At the PBEsol ΔSCF on r2SCAN+rVV10 geometries level, a surface Ir atom (bonded to 9 Ir, and to C of the adsorbate; 1.2 Å below the adsorbate-free surface's top heavy atom) beside intact adsorbed HCHO on Ir(111) with a quarter monolayer of O adsorbed at fcc hollows in a (2×2) pattern (at a coverage of 0.98/nm²) (remark: at best metastable, as a reacted form is lower) shows a core-level Ir 4f7/2 binding energy (from the Fermi level, calibrated to one measured line) of 60.34 eV and a core-level Ir 4f7/2 binding-energy shift (relative to the substrate's own line) of -0.47 eV.